We ran LAK on r2SCAN geometries on an O atom (bonded to 1 In, 1 Ga and 1 Zn; 4.00 Å from the defect) at interstitial H (charge +1; as a hydroxyl; nearest metals Zn at 2.3 Å, Zn at 2.4 Å, In at 2.6 Å, Zn at 2.7 Å and Ga at 2.9 Å) in low-density a-InGaZnO4 model with ρ = 4.75 g·cm⁻³ (remark: such values missed their lab check; a learned potential made the glass) and found that its ¹⁷O quadrupole coupling constant (C_Q) is 4.49 MHz.